Calculated properties

- LaCu5Sn (P63/mmc): r2SCAN meta-GGA G 48 GPa, tensile modulus 124 GPa